According to MACE-MPA-0 (machine-learned potential), monoclinic BiLiBaTe3 (P2_1/m, #11) has a V/N of 35.6 Å³ per atom. According to BEEF-vdW, the point defect Ti_In (3-fold site) in rhombohedral In3Se4 (R-3m, #166) (on 1 of 12 sublattice sites) (remark: doubtful) has a substitution energy E_sub of -1.14 eV. At the rVV10 level, trigonal Ag2TeI6 (P-31m, #162) (remark: doubtful) shows a hole effective mass m_h* harmonically averaged over directions of 0.726 m₀. According to PBEsol, tetragonal CuNi2Mn (100) (I4/mmm, #139) (slab thickness = 5.4 Å) has a density of states within about 0.2 eV of the Fermi energy of 0.799 states/eV per atom, a spin polarisation near the Fermi level of -5.16 % and a largest on-site spin moment of 3.736 μB. According to vdW-DF-cx, hexagonal Ag6La2Ca (10-10) (P6/mmm, #191) (slab thickness = 21.4 Å) has a density of states within about 0.2 eV of the Fermi energy of 0.707 states/eV per atom. According to HSE06, the (100) surface of BaZn2InSn (P4/nmm) (9.3 Å film) (remark: doubtful: it includes the strain energy of another functional's geometry) has a surface energy of 0.70 J m-2. At the PET-MAD-S 1.6 (machine-learned potential) level, monoclinic ordered Ba0.75Sr0.25 (C2/m, #12) shows a V/N of 63.4 Å³ per atom. At the r²SCAN level, tetragonal Ag2La4O (001) (I4/mmm, #139) (slab thickness = 15.1 Å) shows a density of states within about 0.2 eV of the Fermi energy of 0.834 states/eV per atom. According to HISS, the (100) surface of Sc2Al3Ge2 (C2/m) (4.8 Å film) (remark: doubtful: it includes the strain energy of another functional's geometry) has a surface energy of 1.28 J m-2. According to HSE06, tetragonal Ni5Rh4 (100) (I4/mmm, #139) (slab thickness = 11.6 Å) has a largest on-site spin moment of 1.266 μB. At the r²SCAN level, a (10-10) film of Sr2Pt3Zn6 (about 13 Å thick (on the ordered crystal's own axes)) shows a density of states within about 0.2 eV of the Fermi energy of 0.383 states/eV per atom. At the r²SCAN+rVV10 level, the point defect Co_In in thortveitite-type indium pyrosilicate (on 1 of 6 sublattice sites) shows a substitution energy E_sub of 2.66 eV. At the PBEsol level, monoclinic Nb3Ta2C4 (C2/m, #12) shows a density of states within about 0.4 eV of the Fermi energy of 0.326 states/eV per atom. According to PET-MAD-S 1.6 (machine-learned potential), the point defect Hg_Al (site 5 of 5) in tetragonal Al5Ni3PtCo (P4mm, #99) (on 1 of 20 sublattice sites) has a substitution energy E_sub of 1.99 eV. According to PBEsol, a neutral S-on-Ti antisite in TiCu3S4 (I-42m) (32-atom cell, from the pure elements) has an E_form of 4.49 eV. At the HISS level, orthorhombic AlAu5Pd6 (Immm, #71) shows a density of states within about 0.4 eV of the Fermi energy of 0.200 states/eV per atom. According to WC, cubic ordered Mg0.75Zn0.25Se (P-43m, #215) has a computed max. energy gap near E_F of 1.997 eV and a computed gap between the highest occupied and lowest unoccupied levels of 1.997 eV. According to r²SCAN, the point defect Al_Zn (next to 2 Se and 2 Te) in orthorhombic Zn4SSe2Te (Amm2, #38) (on 1 of 16 sublattice sites) has a substitution energy E_sub of 0.99 eV. At the r²SCAN+rVV10 level, orthorhombic Al2Ni2Ru3Ti3 (010) (Amm2, #38) (slab thickness = 6.2 Å) shows a work function of 4.66 eV. According to HSE06, tetragonal AuTaHf (100) (P4/nmm, #129) (slab thickness = 6.9 Å) has a work function of 3.75 eV. At the rVV10 level, trigonal PdLi2I6 (P-31m, #162) (remark: doubtful) shows an electron band mass of 1.42 m₀. According to PBEsol, monoclinic SnPb4Se2Te3 (Cm, #8) has an incompressibility of 47 GPa. At the HSE06 level, monoclinic ZnBeS2 (010) (Cm, #8) (slab thickness = 9.0 Å) shows a computed band gap of 3.83 eV. At the HSE06 level, Cu3NiO4 (Fmmm) (remark: doubtful) shows a computed band gap of 2.12 eV.